Computed values

Formula; Space group; System; Method; Theoretical band-gap energy [eV]
GaAlB2N4; R3m; at 5 GPa; r2SCAN; 3.2